Simulation summary

hybrid DFT (HSE06) run on GeMo3O8 [P6_3mc] finished: net magnetization = 0.00 μB per atom
OFR2 run on TaNiPd [P4/nmm] finished: net magnetization = 0.00 μB per atom
DFT (r2SCAN) run on W2MoGe [P4/nmm] finished: net magnetization = 0.00 μB per atom
r2SCAN+rVV10 run on SnSb2 [P-3m1] finished: net magnetization = 0.00 μB per atom
DFT (r2SCAN) run on NaBeN [Cmce] finished: net magnetization = 0.00 μB per atom
HSEsol run on Ge3Sb2O9 [P6_3/m] finished: net magnetization = 0.00 μB per atom
DFT (r2SCAN) run on CaLaN3 [Cm] finished: net magnetization = 0.00 μB per atom
DFT (r2SCAN) run on Ni7Pt2 [C2/m] finished: net magnetization = 0.70 μB per atom
DFT (r2SCAN) run on KTi4SiO2Te2 [P4/mmm] finished: net magnetization = 0.00 μB per atom
r2SCAN+rVV10 run on ScMgB3 [R-3m] finished: net magnetization = 0.00 μB per atom
DFT (r2SCAN) run on LiCaP [Pnma] finished: net magnetization = 0.00 μB per atom
DFT (r2SCAN) run on KAlSe2 [I4/mcm] finished: net magnetization = 0.00 μB per atom
DFT (r2SCAN) run on B2SO6 [P2_1/c] finished: net magnetization = 0.00 μB per atom
DFT (r2SCAN) run on TiHg2 [P6_3/mmc] finished: net magnetization = 0.00 μB per atom
DFT (r2SCAN) run on TaIr4Ge [P2_1/m] finished: net magnetization = 0.00 μB per atom
r2SCAN+rVV10 run on MoTe2OF5 [P-1] finished: net magnetization = 0.00 μB per atom
DFT (LDA) run on ScHf8TiN12 [C2/m] finished: net magnetization = 0.00 μB per atom
DFT (r2SCAN) run on Zr5W2Ge2C6 [P6_3/mmc] finished: net magnetization = 0.00 μB per atom
DFT (r2SCAN) run on BaInI3 [Pnma] finished: net magnetization = 0.00 μB per atom
r2SCAN+U run on BaThO3 [Pnma] finished: net magnetization = 0.00 μB per atom
DFT (r2SCAN) run on CsSc2Hf2N5 [R-3m] finished: net magnetization = 0.00 μB per atom
DFT (r2SCAN) run on YB3C3 [Cmme] finished: net magnetization = 0.00 μB per atom
DFT (r2SCAN) run on SrCo2Ga5 [Immm] finished: net magnetization = 0.00 μB per atom
DFT (PBEsol) run on MgIn2Te4 [P-42m] finished: net magnetization = 0.00 μB per atom
DFT (r2SCAN) run on MgPt2Ga [I4/mmm] finished: net magnetization = 0.00 μB per atom
HSEsol run on MgScReN4 [P4_122] finished: net magnetization = 0.00 μB per atom
r2SCAN+U run on MnTiV4O14 [R-3] finished: net magnetization = 0.00 μB per atom
DFT (r2SCAN) run on KCa3Ni3Ru6P9 [Fmmm] finished: net magnetization = 0.00 μB per atom
r2SCANh run on La8Ga16O35Se [Cm] finished: net magnetization = 0.00 μB per atom
hybrid DFT (HSE06) run on Nd2Bi2Ti3O12 [Aea2] (remark: 4f moments left out) finished: net magnetization = 0.00 μB per atom
DFT (r2SCAN) run on AlSb [P4_2/mnm] finished: net magnetization = 0.00 μB per atom
r2SCAN+rVV10 run on Sc14Se6S15 [P2_1/m] finished: net magnetization = 0.00 μB per atom